First-principles data

## substitutional Co on Si sites at the (114)[1-10] symmetric tilt grain boundary of C11b-MoSi2, one solute atom per 0.81 nm²
RPBE results
remark: not checked against measurements
E_seg at the most stable segregation site, relative to a substitutional site in bulk MoSi2 (negative if bound): -2.81 eV

## tetragonal silica (P42/mnm, #136), rutile-type structure, in tension along [100], other stresses relaxed
r²SCAN results
interatomic distance of the most elongated Si-O neighbor pair at 0% strain in tension: 1.813 Å
interatomic distance of the most elongated Si-O neighbor pair at 1% strain in tension: 1.821 Å
interatomic distance of the most elongated Si-O neighbor pair at 2.5% strain in tension: 1.834 Å
interatomic distance of the most elongated Si-O neighbor pair at 5% strain in tension: 1.862 Å
interatomic distance of the most elongated Si-O neighbor pair at 7.5% strain in tension: 1.893 Å
interatomic distance of the most elongated Si-O neighbor pair at 10% strain in tension: 1.930 Å

## ZnSe (F-43m) with Na replacing 3.12% of the Zn atoms (6.9×10²⁰ cm⁻³), periodic array of neutral dopants, at the undoped r2SCAN lattice, no spin-orbit coupling
LAK on r2SCAN geometries results
remark: the same calculation in HSE06 missed its lab check
upward shift of the absorption onset energy: 0.274 eV
hole optical mass: 0.801 m0
ωp (unscreened): 1.09 eV

## entrance-channel complex of the gas-phase Zr(CH3)2Cl2 + Al(CH3)3 → Zr(CH3)3Cl + Al(CH3)2Cl exchange reaction, singlet
ωB97M-V//ωB97X-D3(BJ) results
remark: not checked against measurements
ΔH_298 with respect to the isolated reactants: -77.1 kJ/mol

## single gold atom on the (100) face of palladium
PBEsol results
energy change on swapping places with a surface atom: 0.140 eV

## Ti(CH3O)3Br···CH3OH precursor complex on the gas-phase protolysis pathway to Ti(CH3O)4 + HBr, singlet
ωB97X-D3(BJ) results
Ti-Br bond length (bond that breaks during the reaction): 2.48 Å
Ti-Br MBO (bond broken on reaction): 0.81
H-O bond length (bond that breaks during the reaction): 0.97 Å
H-O MBO (bond broken on reaction): 0.93
Ti-O bond distance (bond that forms during the reaction): 2.22 Å
Ti–O Mayer BO (bond made in the reaction): 0.34

## Ru(0001), with a full layer of H in fcc hollows, surface Ru atom (bonded to 2 H and 9 Ru, and to O of the adsorbate; level with the adsorbate-free surface's top heavy atom) beside intact adsorbed SO2, coverage 0.99 per nm²
PBEsol ΔSCF on r2SCAN+rVV10 geometries results
remark: a bond of the surface opens
BE(Ru 3d5/2) relative to the Fermi edge with single-line experimental calibration: 279.98 eV
Ru 3d5/2 core-level shift with respect to the substrate line: -0.02 eV

## zinc-blende GaP (F-43m), Te on P's site next to a vacancy of Ga, charge +1, spin 3/2, about C3v symmetry, nucleus: P with 3 Ga at 2.35 to 2.37 Å, with the most spin, mean of 3 alike
r2SCAN on HSE06 geometries results
remark: the ground state is unsure
net spin within the atom's Voronoi cell: 0.613 electrons

## SiOCN (amorphous, 11 at% H, model formula Si40O40N18C10H14), reaction Si-O + CH3OH → Si-OCH3 + H-O of one molecule with one Si-O bond, at one 1.63 Å bond picked for a low transition state, with the attacked Si bonded to 4 O, and the leaving O to 2 Si at an angle of 144° to the bond, at the transition state
r2SCAN+rVV10 results
remark: the glass is a bond-switching model
Bader charge on Si at the site of attack: 3.25 e
partial charge (Bader) on the leaving O: -1.53 e
net Bader charge on the reacting molecule's O: -1.32 e
Bader charge on the transferred H atom: 0.63 e

## w-aluminum nitride, Ge(Al)–H(i) complex, charge -1, spin 1/2, about Cs symmetry, nucleus: Al with 4 N at 1.85 to 1.90 Å, 3.18 Å from the atom with the most spin
PBEsol on HSE06 geometries results
remark: this charge is never the stable one; the isotropic part lacks core polarization
²⁷Al isotropic hyperfine coupling constant: -4.99 MHz
axial part b of the aluminum-27 hyperfine interaction (A∥ = A_iso + 2b): -0.30 MHz

## N at the coincidence interface of Cu(111) with Ti(0001), most stable interstitial site, one solute atom per 0.66 nm², matched at 4:3 surface cells, rotated by 30°, Ti strained by -0.6% and -0.6%
r²SCAN results
remark: not checked against measurements; an idealized interface, with no sites tried inside the Ti; a lower, rearranged form isn't counted
energy change on moving the solute from an interstitial site in bulk Cu to the segregation site: -3.96 eV

## SiGe (F-43m) with Mn replacing 3.12% of the Si atoms (7.3×10²⁰ cm⁻³), ordered alloy, periodic array of neutral dopants, at the undoped r2SCAN lattice, no spin-orbit coupling
TASK on r2SCAN geometries results
remark: not checked against measurements; its carriers are neither clearly free nor bound
undoped-host L-valley offset EL − Ec: 0.541 eV
doping shift ΔEL − ΔEc of the CB valley at L relative to the band edge: 0.021 eV